Simulation summary

Ru 4-mer on Si(111) with a complete CH3 termination of one CH3 on every top Si atom, putative global minimum, unreacted with the surface by HSE06+D3(BJ)//r²SCAN+rVV10 (remark: the same calculation in r2SCAN+rVV10 missed its lab check; may include a change of the surface itself; an atom lies within the surface; includes the cost of raising sunken adatoms to the surface) => average adatom–adatom binding energy per atom of the cluster, isolated-adatom reference (positive = attractive) -2.21 eV
3-atom Ti cluster on bare TiN(111), ending in Ti, putative global minimum, unreacted with the surface by r²SCAN+rVV10 (remark: this method missed its lab check; the slab's magnetism may be an artefact) => average adatom–adatom binding energy per atom of the cluster, isolated-adatom reference (positive = attractive) 0.11 eV, E/atom above the bulk metal 0.35 eV, binding energy per atom relative to free atoms (positive = bound) 4.52 eV
a 2-atom Ta cluster on α-cristobalite SiO2(101) with 4.9 F per nm², lowest form found, unreacted with the surface by GGA-PBEsol (remark: the same calculation in r2SCAN+rVV10 missed its lab check; rests on an intact structure that is metastable against reacting with the surface) => average adatom–adatom binding energy per atom of the cluster, isolated-adatom reference (positive = attractive) 3.40 eV, energy cost of splitting off one atom as an isolated adatom 6.79 eV, E/atom above the bulk metal 5.44 eV, binding energy per atom relative to free atoms (positive = bound) 3.49 eV